Formula  Space group  Case  Functional  Calculated band gap [eV]
Al4Te2SeS  P3m1  ε_biax = +1.5% in the (0001) plane  GW (G0W0@PBEsol)  1.44
CaMg4Y  P-6m2  +1.6% biaxial strain in (0001), no Poisson relaxation  r2SCAN  0.00
CdZn3Te4  Amm2  +2.4% uniaxial strain along [001], other dimensions held  PBE  0.72
Re4S3Se4Te  Pm  -  rev-vdW-DF2  0.00
Cs4Au6S5  P31m  under uniaxial strain of +1% in the [0001] direction  HSE06@PBE  3.12
PbFCl-type SrFCl  -  -  PBE0@PBE  8.14
WMoSb2  P-6m2  ε_biax = -0.8% in the (10-10) plane  PBEsol  0.00
SnS2  -  sheet, +4% uniaxial strain along a shortest lattice vector, other dimensions held  PBEsol0  2.89
Ba3SrTa2O9  P-3m1  -  PBEsol  3.46
GaAlPSb  Pmm2  -  rSCAN  0.50
Pb2ZrTiO6  P4mm  -  HSE06  3.76
Ti6InAlC2  P4/mmm  -  PBEsol  0.00